Computed values

ordered In0.75Ga0.25P0.25Sb0.75 [R3m], substitutional Se on the P site, 1 in every 4 substituted by HSE06 hybrid DFT (remark: doubtful: it includes the strain energy of another functional's geometry) -> substitutional energy -0.22 eV
YSc2In3Te6 [C2/m], substitutional Sb on the Te site (site 1 of 2), 1 in every 18 substituted by r2SCAN meta-GGA -> substitutional energy 0.99 eV
GaS [R-3m], substitutional Ti on the Ga site, 25% Ti substitution by PBEsol+DMFT -> largest persistent d-electron local moment in the paramagnet 0.174 Bohr magnetons, maximum equal-time d-shell moment 1.522 Bohr magnetons
Ti3Au4 [I4/mmm], (100) surface, 6.7 Å film by r2SCAN meta-GGA (remark: doubtful) -> average distance from each atom to its closest neighbor 2.688 Å, height difference between the highest and lowest nuclei in the film 5.141 Å, minimum atomic pair distance r_min 2.666 Å
MnN (110) [I4/m], 5.3 Å thick film by MACE-MPA-0 (machine-learned potential) -> surface energy σ 0.51 J m-2
Hf3Ti2C2N3 [R-3m], neutral Ti on the Hf site (next to 6 N), 40-atom supercell, elemental reference states by DFT (PBEsol) -> formation energy 0.07 eV
RuCu3Al8 [Pm-3m], substitutional Pd on the Cu site, 1 in every 6 substituted by HSE06 hybrid DFT -> substitutional energy -1.63 eV
purple plague (AuAl2), substitutional Ni on the Al site, 1 in every 16 substituted by r2SCAN meta-GGA -> cell length a 5.994 Å, doped-site bond distance d_avg, averaged over the 4 nearest neighbours 2.623 Å, relative change in mean atomic volume -0.865 %